Ge substituting for P in a sheet of P (1 in 32) was studied in DFT (LDA), where its theoretical widest band gap in the vicinity of the Fermi level equals 0.837 eV and its theoretical E_gap (HOMO-LUMO) equals 0.287 eV.